With DFT (PBEsol), we obtain for In7NSb6 (R3m) a computed band gap E_g of 0.00 eV.

Experiment gives GeS2 (amorphous) an optical gap of 3.2 eV (298 K, approximate). With HSE06+D3(BJ), we obtain for germanium(IV) sulfide-II a computed band gap E_g of 3.61 eV.

Calculations on TiZr2SiO8 (Imm2) with DFT-LDA yield a computed band gap E_g of 2.32 eV.

With HISS, we obtain for GaIn2Hf (I-4m2) (in the unit cell of HfIn2Al) a computed band gap E_g of 0.00 eV.

Calculations on GaNi2Ta (Fm-3m) with DFT (PBEsol) yield a computed band gap E_g of 0.00 eV.

With mTASK, we obtain for CoSrO6Cl (P312) a computed band gap E_g of 2.49 eV.

With HSE06+D3(BJ), we obtain for SiSe2F5 (C2/m) a computed band gap E_g of 0.00 eV.

Calculations on AlSn3Ca2 (P1) with HSE06 hybrid DFT yield a computed band gap E_g of 0.00 eV.

Calculations on CaSe2 (C2/c) with DFT (PBEsol) yield a computed band gap E_g of 0.16 eV.

Calculations on Li2GeSSe2 (Imm2) with r2SCAN+SOC yield a computed band gap E_g of 0.64 eV.

Calculations on GaAl4PSb4 (R3m) (+1% biaxial strain in the (0001) plane) with WC yield a computed band gap E_g of 0.17 eV.

With DFT (PBEsol), we obtain for BaCuNiGa (R3m) (on the lattice of BaIrNiGa) a computed band gap E_g of 0.00 eV.